Calculations on a lone copper adatom at a close-packed Cu(100) step with transition-state theory on PBEsol with r2SCAN+rVV10's prefactor (remark: the same calculation in r2SCAN+rVV10 missed its lab check on barriers; the prefactor is assumed, and may be tenfold off) yield a rate constant k(25 °C) per path for descent of the step by the exchange mechanism of 83 s⁻¹, a rate constant k(100 °C) per path for descent of the step by the exchange mechanism of 11000 s⁻¹, a rate constant k(250 °C) per path for descent of the step by the exchange mechanism of 3.1e+06 s⁻¹ and a rate constant k(400 °C) per path for descent of the step by the exchange mechanism of 7e+07 s⁻¹.